Computed values

[r²SCAN+rVV10] magnesium and zirconium co-doped GaN, rocksalt phase, at 8.33% and 8.33% of the cation sites, respectively, relaxed lattice parameters and positions (zero stress), one Ga₄₀Mg₄Zr₄N₄₈ SQS, no configurational averaging (remark: this method missed its lab check): energy difference from the wurtzite phase, E − E_wurtzite = 625.1 meV per formula unit
[PBEsol] rock salt GaN with Zn on 33.3% of the cation sites and Nb on 16.7% of the cation sites, stress-free, one quasi-random Ga24Zn16Nb8N48 cell (remark: the same calculation in r2SCAN+rVV10 missed its lab check): energy difference from the wurtzite phase, E − E_wurtzite = 462.2 meV per formula unit
[r2SCAN] layered hexagonal (held flat) GaN with Sc on 20.8% of the cation sites, stress-free, one quasi-random Ga38Sc10N48 cell (remark: not checked against measurements): energy difference from the wurtzite phase, E − E_wurtzite = 313.9 meV per formula unit
[LDA] nonpolar layered hexagonal GaN with its layers held flat and zinc substituting for 8.33% of the cations and oxygen for 8.33% of the anions, relaxed lattice parameters and positions (zero stress), one Ga₄₄Zn₄N₄₄O₄ SQS, no configurational averaging (remark: not checked against measurements): energy difference from the wurtzite phase, E − E_wurtzite = 439.1 meV per formula unit
[LDA] layered hexagonal (held flat) GaN with Zn on 4.17% of the cation sites and Ta on 2.08% of the cation sites, stress-free, one quasi-random Ga45Zn2TaN48 cell (remark: not checked against measurements): energy difference from the wurtzite phase, E − E_wurtzite = 439.1 meV per formula unit
[HSE06 on r²SCAN+rVV10 geometries] Mg-doped rocksalt ZnO with 58.3% of the cation sites substituted, relaxed lattice parameters and positions (zero stress), one Mg₂₈Zn₂₀O₄₈ SQS, no configurational averaging (remark: the same calculation in r2SCAN+rVV10 missed its lab check): energy difference from the wurtzite phase, E − E_wurtzite = 2.4 meV per formula unit
[HSE06 on r²SCAN+rVV10 geometries] magnesium and zirconium co-doped GaN, rocksalt phase, at 16.7% and 16.7% of the cation sites, respectively, relaxed lattice parameters and positions (zero stress), one Ga₃₂Mg₈Zr₈N₄₈ SQS, no configurational averaging (remark: the same calculation in r2SCAN+rVV10 missed its lab check): energy difference from the wurtzite phase, E − E_wurtzite = 455.5 meV per formula unit
[r²SCAN+rVV10] zinc-blende-type Ga₀.₇₅Sc₀.₂₅N alloyed with La at a cation fraction of 8.33%, relaxed lattice parameters and positions (zero stress), one Ga₃₂Sc₁₂La₄N₄₈ SQS, no configurational averaging (remark: not checked against measurements): energy difference from the wurtzite phase, E − E_wurtzite = 60.8 meV per formula unit
[HSE06 on r²SCAN+rVV10 geometries] layered hexagonal (held flat) AlN with Ca on 4.17% of the cation sites and Hf on 4.17% of the cation sites, stress-free, one quasi-random Al44Ca2Hf2N48 cell (remark: not checked against measurements): energy difference from the wurtzite phase, E − E_wurtzite = 195.4 meV per formula unit
[r²SCAN+rVV10] Y-substituted Al₀.₆₇Sc₀.₃₃N in the layered hexagonal phase, kept flat, with Y at 2.08% cation-site occupancy, relaxed lattice parameters and positions (zero stress), one Al₃₁Sc₁₆YN₄₈ SQS, no configurational averaging (remark: not checked against measurements): energy difference from the wurtzite phase, E − E_wurtzite = 77.5 meV per formula unit
[PBEsol] Er-substituted AlN in the layered hexagonal phase, kept flat, with Er at 41.7% cation-site occupancy, relaxed lattice parameters and positions (zero stress), one Al₂₈Er₂₀N₄₈ SQS, no configurational averaging (remark: not checked against measurements): energy difference from the wurtzite phase, E − E_wurtzite = 122.3 meV per formula unit
[r2SCAN] anion-substituted rock-salt GaN with O on 12.5% of the anion sublattice and compensating vacancies on 4.17% of the cation sublattice, Ga₄₆N₄₂O₆ cell at its equilibrium lattice parameters (remark: the same calculation in r2SCAN+rVV10 missed its lab check): energy difference from the wurtzite phase, E − E_wurtzite = 811.7 meV per formula unit